| compound | symmetry | case | theory | remark | substitution energy [eV] |
|---|---|---|---|---|---|
| Mg₃Pd₂Ag₃ | P6̄2m, No. 189 | manganese substituting for magnesium, 1 in 9 | r2SCAN+rVV10 | doubtful: it includes the strain energy of another functional's geometry | 0.46 |
| ordered GaP₀.₁₂₅As₀.₈₇₅ | R3, No. 146 | silicon substituting for gallium (site 2 of 4), 1 in 16 | LDA | - | 0.94 |
| Sr2Zn2Sb2O | P63/mmc | In substituting for Zn, 1 in 12 | MS0 | doubtful: it includes the strain energy of another functional's geometry | 1.14 |
| CaGeO₃ perovskite | Pnma, No. 62 | tellurium substituting for calcium, 1 in 8 | TM | doubtful: it includes the strain energy of another functional's geometry | 7.87 |
| SrTiP₂O₈ | C2/c, No. 15 | germanium substituting for phosphorus, 1 in 8 | HSE06 | - | 5.50 |
| MgHg₃Zn₂S₆ | Cm, No. 8 | selenium substituting for sulfur (next to 2 Hg and 2 Zn), 1 in 18 | r2SCAN | - | 0.14 |
| Hf₂ZrTaS₈ | P2/m, No. 10 | niobium substituting for hafnium (site 1 of 2), 1 in 4 | OFR2 | doubtful: it includes the strain energy of another functional's geometry | 2.00 |
| PdZn₇ | Fm3̄m, No. 225 | indium substituting for zinc (next to 12 Zn), 1 in 28 | PET-OMat-S (machine-learned potential) | - | 0.60 |
| Ag₃PSe₄ | Pmn2₁, No. 31 | sulfur substituting for selenium (site 1 of 3), 1 in 16 | r2SCAN | - | -0.21 |
| La₂Ir₄RhGe₃ | C222, No. 21 | iron substituting for iridium (site 1 of 3), 1 in 12 | r2SCAN | - | 1.78 |
| cubic Hf3N4 | I-43d | Cu substituting for Hf, 1 in 12 | r2SCAN+rVV10 | - | 7.97 |
| IrPt₃ | Pm3̄m, No. 221 | rhodium substituting for iridium, 1 in 8 | PBEsol | - | -0.40 |